DFT results

Q: What does phonons at Γ and the response to a field (r²SCAN) give for CuBe2GaS4 (I-4) (temperature: 300, bands: hse06, carriers: holes, doping: 19)?
A: The static dielectric constant used in AMSET is 8.4 and the effective polar optical phonon energy is 50 meV.

Task: estimate the phonons at Γ and the response to a field (r²SCAN+rVV10) result for Rb2PtSe2 (Immm) (temperature: 300, bands: hse06, carriers: holes, doping: 19).
Answer: static dielectric constant used in AMSET 8.2 and effective polar optical phonon energy 14 meV

Q: What does phonons at Γ and the response to a field (r²SCAN+rVV10) give for PX-phase PbTiO3 (temperature: 300, bands: hse06, carriers: holes, doping: 19)?
A: The static dielectric constant used in AMSET is 41.1 and the effective polar optical phonon energy is 46 meV.

Task: estimate the phonons at Γ and the response to a field (r²SCAN+rVV10) result for AgScSe2 (R-3m) (temperature: 600, bands: hse06, carriers: electrons, doping: 19).
Answer: static dielectric constant used in AMSET 24.9 and effective polar optical phonon energy 25 meV